Compound, Symmetry, System, Functional, Remark, Result
Ge5S2Se2Te, Cm, "(010) surface, 3.9 Å film", HSE06, -, electron affinity 3.8 eV
InSc3Mg, Cmcm, -, PET-MAD-S 1.6 (machine-learned potential), -, shear modulus (Hill average) 26.47 GPa; Young's modulus (Hill average) 68.19 GPa; Poisson's ratio (Hill average) 0.288; longitudinal speed of sound in a polycrystal 4.755 km/s; transverse speed of sound in a polycrystal 2.595 km/s; elastic Debye temperature 302.3 K
SnZrCl6, R-3, "neutral Sn-on-Zr antisite, 32-atom cell, from the pure elements", PBEsol, -, defect formation energy 4.4 eV
Ca3EuP2Br2, Pm, -, r2SCAN, -, energy of formation -1.8 eV/atom
Cu2Ag7, C2/m, -, optB88-vdW, -, density of states within about 0.4 eV of the Fermi level 0.273 states/eV per atom
dittmarite-type KH2CoPO5, -, "neutral vacant K site (Vac_K), 40-atom host supercell", r2SCAN+rVV10, -, net spin moment of the cell 13 μB; largest spin moment on one atom 2.796 μB
Al2CuAg2 (010) surface, Imm2, d_slab = 5.6 Å, HSE06, doubtful: it includes the strain energy of another functional's geometry, surface energy 1.2 J/m2
In3Al3P5As, P1, "Si substituting for In (site 2 of 3), 1 in 6", LDA, doubtful: it includes the strain energy of another functional's geometry, substitution energy 0.9 eV
Hf4C3Sb, P6_3/mmc, -, HSE06, doubtful, density of states within about 0.4 eV of the Fermi level 0.294 states/eV per atom
V4SiSe8, F-43m, "(001) surface, 10.0 Å film", PET-OMat-S (machine-learned potential), -, surface energy 0.2 J/m2
MoIr6Rh, P-6m2, -, optB88-vdW, -, density of states within about 0.4 eV of the Fermi level 1.014 states/eV per atom
GaIn5P6, P3m1, "neutral Ga-on-P antisite (Ga_P) (site 1 of 6), 36-atom cell, chemical potentials of the pure elements", r2SCAN, -, defect formation energy 2.5 eV
GaScSr2O5, Cm, "Pb substitutional on Ga (Pb_Ga), 1 out of 4", r2SCAN, -, lattice constant a 8.301 Å; lattice constant b 15.41 Å; lattice constant c 5.776 Å; mean distance from the doped site to its 4 nearest neighbours 2.195 Å; change in volume per atom 3.187 %
Mo2WZrS8, P3m1, "neutral vacant Mo site (Vac_Mo) (site 1 of 2), 36-atom host supercell", rVV10, "doubtful: the cells may differ in a second way, such as a distortion that only some of them made, so their differences needn't come from the stated change", density of states within about 0.4 eV of the Fermi level 0.201 states/eV per atom
CuZrHf4 (101) surface, P4/mmm, d_slab = 12.1 Å, r2SCAN, -, mean distance to the nearest neighbour 2.904 Å; distance between the film's outermost nuclei 10.98 Å; shortest distance between two atoms 2.742 Å
In2Te (110) surface, C2/m, d_slab = 12.4 Å, PBEsol+D3(BJ), -, density of states within about 0.2 eV of the Fermi level 0.362 states/eV per atom
InHf2Te4, P2/m, "Ti substitutional on Hf (Ti_Hf) (site 1 of 2), 1 out of 8", vdW-DF-C09, doubtful: it includes the strain energy of another functional's geometry, substitution energy 0.3 eV
PtOF2, -, "Se substitutional on F (Se_F) (2-fold site) in a sheet, 1 out of 16", SOGGA, doubtful: it includes the strain energy of another functional's geometry, substitution energy 1.7 eV
IrTaHf2, P4/mmm, -, r2SCAN, -, density of states within about 0.4 eV of the Fermi level 0.787 states/eV per atom
Si2Sb2Te3S3, P1, -, HSEsol, -, calculated band gap 1.1 eV
GaAu4La2Si3, P-4m2, "Ge substitutional on Si (Ge_Si) (4-fold site), 1 out of 12", PBEsol, -, density of states within about 0.4 eV of the Fermi level 0.358 states/eV per atom
AgCu9, C2/m, "(100) surface, 4.0 Å film", r2SCAN, -, mean distance to the nearest neighbour 2.448 Å; distance between the film's outermost nuclei 3.045 Å; shortest distance between two atoms 2.407 Å
Al5Cu3NiCo (110) surface, P4mm, d_slab = 4.1 Å, PBEsol, -, net moment 0.0 μB/atom
NiLiH3, R-3m, -, r2SCAN, -, volume 7 Å³/atom
SnAuSc, -, "thin film exposing the (10-10) face, thickness ≈ 8 Å, indices referred to the ordered cell, Ag substituted for the outermost Au", PBEsol, -, mean distance to the nearest neighbour 2.797 Å; height between the outermost atoms 6.673 Å; distance from a replaced site to the nearest atom of the rest of the film 2.718 Å
NiZrSi, P4/nmm, "Al substitutional on Ni (Al_Ni), 1 out of 8", BLYP, doubtful: it includes the strain energy of another functional's geometry, substitution energy 0.4 eV
InGaAl2N4, I-42m, "Sn substituting for Al, 1 in 8", AM05, doubtful: it includes the strain energy of another functional's geometry, substitution energy 4.1 eV
Zr2S3Se, C2/m, "P substitutional on Se (P_Se), 1 out of 6", r2SCAN+rVV10, -, substitution energy 2.5 eV
InCu (100) surface, I4/m, d_slab = 9.4 Å, HSE06, doubtful: it includes the strain energy of another functional's geometry, surface energy 0.8 J/m2
MoWGe4, -, "thin film exposing the (110) face, slab thickness of about 9 Å", PBEsol, -, lattice constant a 4.667 Å; lattice constant b 8.194 Å; mean distance to the nearest neighbour 2.583 Å; height between the outermost atoms 7.231 Å
PbCO2Cl, C2/m, "I substitutional on Cl (I_Cl), 1 out of 8", r2SCAN, -, substitution energy 1.1 eV
Ti3Si5C8, P3m1, "P substituting for Si (site 1 of 5), 20% P", BEEF-vdW, doubtful, net spin moment of the cell 0.309 μB; largest spin moment on one atom 0.100 μB